{"compound": "LaIrNi2(11-20)", "space_group": "R3m, rhombohedral", "system": "t_film = 6.3 Å", "method": "DFT-r2SCAN", "mean distance to the closest neighbouring atom [Å]": 2.451, "height difference between the highest and lowest nuclei in the film [Å]": 4.454, "min. internuclear distance [Å]": 2.375}
{"compound": "CaBi(1 1 0)", "space_group": "P4/mmm, tetragonal", "system": "t_film = 10.5 Å", "method": "DFT-r2SCAN", "mean distance to the closest neighbouring atom [Å]": 3.364, "height difference between the highest and lowest nuclei in the film [Å]": 8.017, "min. internuclear distance [Å]": 3.319}
{"compound": "Ti3Te4", "system": "thin film exposing the (110) face, t ≈ 7 Å, outermost Te atoms replaced with Se", "method": "DFT-PBEsol", "mean distance to the closest neighbouring atom [Å]": 2.581, "distance between the outermost atomic planes [Å]": 6.127, "nearest-neighbor distance between a substituted site and the rest of the film [Å]": 2.495}
{"compound": "PtNi3(11-20)", "space_group": "R-3m, rhombohedral", "system": "t_film = 5.2 Å", "method": "DFT-PBEsol", "mean distance to the closest neighbouring atom [Å]": 2.389, "height difference between the highest and lowest nuclei in the film [Å]": 4.059, "min. internuclear distance [Å]": 2.339}
{"compound": "Cs2Ni3S4(1 1 0)", "space_group": "Fmmm, orthorhombic", "system": "t_film = 5.0 Å", "method": "DFT-r2SCAN", "mean distance to the closest neighbouring atom [Å]": 2.410, "height difference between the highest and lowest nuclei in the film [Å]": 4.829, "min. internuclear distance [Å]": 2.077}
{"compound": "YTi2Ru3(1 1 0)", "space_group": "P4/mmm, tetragonal", "system": "t_film = 8.8 Å", "method": "DFT-r2SCAN", "mean distance to the closest neighbouring atom [Å]": 2.599, "height difference between the highest and lowest nuclei in the film [Å]": 7.588, "min. internuclear distance [Å]": 2.513}
{"compound": "ordered Mg0.2Cd0.4Zn0.4Se(11-20)", "space_group": "R3m, rhombohedral", "system": "t_film = 6.2 Å", "method": "DFT-HSE06", "mean distance to the closest neighbouring atom [Å]": 2.495, "height difference between the highest and lowest nuclei in the film [Å]": 4.724, "min. internuclear distance [Å]": 2.392}
{"compound": "ordered Hf0.6Zr0.4S1.2Te0.8", "space_group": "Cm, monoclinic", "system": "2D slab, number of layers: 1", "method": "rVV10", "mean distance to the closest neighbouring atom [Å]": 2.650, "distance between the outermost atomic planes [Å]": 4.002, "a-axis length [Å]": 3.768, "unit-cell edge length b [Å]": 33.10}
{"compound": "Au2Ga5", "space_group": "C2/c", "system": "(001) surface, 4.9 Å film", "method": "DFT-PBEsol", "mean distance to the closest neighbouring atom [Å]": 2.602, "height difference between the highest and lowest nuclei in the film [Å]": 3.088, "min. internuclear distance [Å]": 2.575}
{"compound": "Sr3Mg2Zn7", "space_group": "C2/m", "system": "(100) surface, 9.3 Å film", "method": "DFT-r2SCAN", "mean distance to the closest neighbouring atom [Å]": 2.809, "height difference between the highest and lowest nuclei in the film [Å]": 8.175, "min. internuclear distance [Å]": 2.613}
{"compound": "Ni3Si4(10-11)", "space_group": "R-3m, rhombohedral", "system": "t_film = 9.3 Å", "method": "DFT-r2SCAN", "mean distance to the closest neighbouring atom [Å]": 2.271, "height difference between the highest and lowest nuclei in the film [Å]": 7.706, "min. internuclear distance [Å]": 2.226}
{"compound": "RuPd2Pt6", "space_group": "Immm, orthorhombic", "method": "DFT-r2SCAN", "remark": "doubtful: the cells may be in different spin or electronic states, so their differences needn't come from the stated change", "mean distance to the closest neighbouring atom [Å]": 2.732, "a-axis length [Å]": 3.922, "unit-cell edge length b [Å]": 8.278, "lattice parameter c [Å]": 8.342, "mean separation ⟨d⟩ between platinum and its 12 closest neighbors [Å]": 2.772, "mean separation ⟨d⟩ between palladium and its 12 closest neighbors [Å]": 2.781}